When ScPd₃Ga₃ [R3̄] is calculated with r2SCAN meta-GGA, the plasma frequency is 3.01 eV, the rms Fermi velocity is 4.46 ×10⁵ m/s, the resistivity times mean free path is 26.1 ×10⁻¹⁶ Ω m², the lowest plasma frequency is 2.93 eV, the highest plasma frequency is 3.04 eV and the resistivity times mean free path along best axis is 24.7 ×10⁻¹⁶ Ω m².

When TiCo6Zn5 [P2/m] is calculated with r2SCAN meta-GGA, the plasma frequency is 1.73 eV, the rms Fermi velocity is 1.79 ×10⁵ m/s, the resistivity times mean free path is 33.2 ×10⁻¹⁶ Ω m², the lowest plasma frequency is 1.52 eV, the highest plasma frequency is 1.95 eV and the resistivity times mean free path along best axis is 27.6 ×10⁻¹⁶ Ω m².

We ran r2SCAN meta-GGA on VNi₂PdPt [P2₁/m] and found that its plasma frequency is 2.87 eV, its rms Fermi velocity is 2.45 ×10⁵ m/s, its resistivity times mean free path is 16.5 ×10⁻¹⁶ Ω m², its lowest plasma frequency is 2.14 eV, its highest plasma frequency is 3.22 eV and its resistivity times mean free path along best axis is 13.5 ×10⁻¹⁶ Ω m².

When Sc₄ZrRu₅ [P4/mmm] is calculated with r2SCAN meta-GGA, the plasma frequency is 6.47 eV, the rms Fermi velocity is 6.67 ×10⁵ m/s, the resistivity times mean free path is 8.49 ×10⁻¹⁶ Ω m², the lowest plasma frequency is 6.10 eV, the highest plasma frequency is 6.64 eV and the resistivity times mean free path along best axis is 8.14 ×10⁻¹⁶ Ω m².

When HfNbN [P3m1] is calculated with r2SCAN meta-GGA, the plasma frequency is 2.77 eV, the rms Fermi velocity is 4.41 ×10⁵ m/s, the resistivity times mean free path is 30.2 ×10⁻¹⁶ Ω m², the lowest plasma frequency is 2.56 eV, the highest plasma frequency is 3.15 eV and the resistivity times mean free path along best axis is 25.6 ×10⁻¹⁶ Ω m².

We ran r2SCAN+rVV10 on Te [R3̄m] and found that its plasma frequency is 10.92 eV, its rms Fermi velocity is 16.4 ×10⁵ m/s, its resistivity times mean free path is 6.79 ×10⁻¹⁶ Ω m², its lowest plasma frequency is 10.55 eV, its highest plasma frequency is 11.10 eV and its resistivity times mean free path along best axis is 6.58 ×10⁻¹⁶ Ω m².

When ScMg₂Pt₃ [P4/mmm] is calculated with r2SCAN meta-GGA, the plasma frequency is 6.19 eV, the rms Fermi velocity is 9.23 ×10⁵ m/s, the resistivity times mean free path is 12.3 ×10⁻¹⁶ Ω m², the lowest plasma frequency is 4.27 eV, the highest plasma frequency is 6.96 eV and the resistivity times mean free path along best axis is 10.2 ×10⁻¹⁶ Ω m².

When Au₆GaAl₂ [C2/c] is calculated with r2SCAN meta-GGA, the plasma frequency is 6.22 eV, the rms Fermi velocity is 9.41 ×10⁵ m/s, the resistivity times mean free path is 12.7 ×10⁻¹⁶ Ω m², the lowest plasma frequency is 5.28 eV, the highest plasma frequency is 7.00 eV and the resistivity times mean free path along best axis is 10.5 ×10⁻¹⁶ Ω m².